Simulation summary

WC gives PtSi2 (space group Fm-3m, No. 225) (cell parameters taken from NiSi2) a near-Fermi-level density of states (DOS, window half-width ≈ 0.2 eV) of 0.275 states/eV per atom and a mean Fermi speed of 5.773 10⁵ m/s.
hybrid DFT (HSE06) predicts that Ag3Sb (space group Pmmn, No. 59) ((010)-plane biaxial strain: +2.25%, cell clamped out of plane) has a near-Fermi-level density of states (DOS, window half-width ≈ 0.2 eV) of 0.146 states/eV per atom, an E_strained − E_unstrained of 9.792 meV per atom and an average of the two in-plane principal stresses (tension taken as positive) of 3.283 GPa.
r²SCAN-L predicts that ZnLaSn (space group P4/nmm) (remark: doubtful: it includes the strain energy of another functional's geometry) has a heat of formation of -0.62 eV per atom.
hybrid DFT (HSE06) predicts that Ag2CdGeSe3Te (space group Cm) (-0.8% biaxial strain in the (010) plane) has a calculated energy band gap of 0.74 eV.
rMS-RPBEl gives NiF3 (space group R-3c, No. 167) (cell parameters taken from PdF3) a near-Fermi-level density of states (DOS, window half-width ≈ 0.2 eV) of 0.197 states/eV per atom and a highest spin moment of any atom of 1.064 μ_B.
PET-MAD-S 1.6 (machine-learned potential) predicts that Al2AgBaSi (space group Imm2, No. 44) has a V/N of 22.3 Å³ per atom.
hybrid DFT (HSE06) gives Ga3Zn3V (space group R-3m, No. 166) (remark: doubtful: it includes the strain energy of another functional's geometry) a heat of formation of -0.12 eV per atom.
hybrid DFT (HSE06) predicts that wolframite-type TaScO4 (ε_biax = -0.75% in the (010) plane) has a calculated lowest direct bandgap of 5.865 eV, an E_strained − E_unstrained of 1.420 meV per atom and an average of the two in-plane principal stresses (tension taken as positive) of -2.612 GPa.
HISS gives CaScCu2Ga2 (space group P-3m1) (remark: without LO-TO splitting) a highest-frequency Γ mode without LO–TO splitting of 253 1/cm.
HSEsol+SOC gives CsAgO2 (space group C2/c) (remark: doubtful) a hole conductivity effective mass (directional harmonic mean) of 2.933 mₑ.
rev-vdW-DF2 gives AuSbAs (space group P3m1) (remark: without LO-TO splitting) a highest-frequency Γ mode without LO–TO splitting of 131 1/cm.
PET-OMAD-S (machine-learned potential) predicts that GaCuZnIr (space group F-43m, No. 216) has a heat of formation of -0.14 eV per atom.